When the reaction Zr-O-H* + Zr(NMe2)4 → Zr-O-Zr(NMe2)3* + HNMe2 (next cycle's ligand exchange; following O-H* + ZrCl4 → O-ZrCl3* + HCl and then O-ZrCl3* + H2O → O-ZrCl2(OH)* + HCl and then O-ZrCl2(OH)* + H2O → O-ZrCl(OH)2* + HCl and then O-ZrCl(OH)2* + H2O → O-Zr(OH)3* + HCl; the grafted Zr is bonded to one O and one OH of the surface) on (101) surface of α-cristobalite SiO2 with 4.9 Q³ silanols per nm² (calculated in a cell of 1.63 square nanometers) is calculated with r2SCAN+rVV10 (remark: not checked against measurements), the adsorption energy before reaction (negative if bound) is -2.16 eV, the reaction energy (from the separated reactants to the separated products) is -1.64 eV, the reaction energy (from the separated reactants to the separated products, at the best site found) is -1.80 eV, the reaction energy (from the separated reactants to the adsorbed products, before desorption) is -3.03 eV and the desorption energy of the gaseous product is 1.39 eV.